Calculated properties

* Cu4CdSi2S7 (space group #5): WC (remark: doubtful: it includes the strain energy of another functional's geometry) ΔHf -0.52 eV atom⁻¹